DFT results

crystal & symmetry & system & functional & remark & result \\
\hline
Ni2Cu3Al & Pm, no. 6 & +2.4% (001) biaxial strain & rSCAN & - & calculated energy gap 0.00 eV \\
ordered Zr0.5Ti0.5Se2 & P2/m, no. 10 & -1% (100) biaxial strain & PBE+D3(BJ) & - & d_max from Se to its first coordination shell 2.657 Å; lattice strain perpendicular to the (100) planes 0.525 % \\
InGa3Al2N6 & R3, no. 146 & - & PET-OMAD-S (machine-learned potential) & - & formation enthalpy -0.79 eV atom⁻¹ \\
CuSbBr4 & P2/m & - & vdW-DF2 & without LO-TO splitting & highest Γ-point phonon frequency 177 cm-1 \\
RbAlH4 & I-4m2, no. 119 & - & PBE & - & calculated energy gap 4.13 eV \\
TiB12C2 & R-3m, no. 166 & - & PET-OMAD-S (machine-learned potential) & - & lowest zone-center optical phonon frequency (negative if imaginary) -161.6 cm-1 \\
Ba2SrTi3O9 & Cmmm, no. 65 & under 5 GPa & PBEsol & - & calculated energy gap 1.84 eV \\
Ta4RuS8 & P-3m1, no. 164 & (0001) biaxial strain, ε_∥ = +3%, ε_⊥ = 0 & LDA+SOC & - & calculated energy gap 0.00 eV \\
Mg3Zn3Ga4N8 & C2 & on the lattice of Mg3Zn3Al4N8 & PBEsol & - & calculated energy gap 1.26 eV \\
Nb2SSe2Te & P3m1 & P3m1 order with 27% unlike pairs & rev-vdW-DF2 & - & calculated energy gap 0.00 eV \\
Al4PAs2Sb & Pmm2, no. 25 & - & PBEsol & - & lowest zone-center optical phonon frequency (negative if imaginary) 64.70 cm-1 \\
Eu3Ni6Au2 & Im-3m, no. 229 & - & PBE+U & - & highest spin magnetic moment among all atomic sites 6.760 Bohr magnetons \\
YScInN3 & P3m1, no. 156 & - & PBE & - & Voigt–Reuss–Hill shear modulus 95.37 GPa; Young's modulus (Voigt–Reuss–Hill average) 240.9 GPa; c11 327.9 GPa; c12 103.0 GPa; c13 84.63 GPa \\
W3VS8 & P-6m2 & -2.25% biaxial strain in the (0001) plane & PBE+D3(BJ) & - & magnetic moment per atom 0.06 μB/atom \\
KYZr2O6 & P4/mmm, no. 123 & - & WC & - & average electron effective mass 0.50 mₑ \\
Mn2CoAgSb2 & R3m, no. 160 & - & PET-OMat-S (machine-learned potential) & - & formation enthalpy 0.05 eV atom⁻¹ \\
ordered Cd0.5Hg0.5S & P3m1, no. 156 & - & HSE06@PBE & - & calculated minimum direct band gap 1.141 eV \\
Ni2AuAlSb2 & R3m, no. 160 & -3.6% (0001) biaxial strain & MACE-MPA-0 (machine-learned potential) & - & mean atomic volume 17.8 Å^3/atom \\
Ca3BiCoO6 & R-3c, no. 167 & - & PBE+U & - & highest spin magnetic moment among all atomic sites 0.000 Bohr magnetons \\
BeZnSTe & Cm & -1.6% biaxial strain in the (001) plane & PBEsol & - & average electron effective mass 0.36 mₑ \\
SnBi2Te4 & Cmme, no. 67 & - & PET-OMAD-S (machine-learned potential) & - & mean atomic volume 33.9 Å^3/atom \\
Ga4Al3N7 & R3m, no. 160 & - & rSCAN & - & calculated energy gap 2.95 eV \\
In8Se5S3 & P3m1 & - & HSE06@PBE & - & calculated energy gap 1.05 eV \\
NaYMn2O6 & Pmn21, no. 31 & - & r²SCAN & - & magnetic moment per atom 0.60 μB/atom \\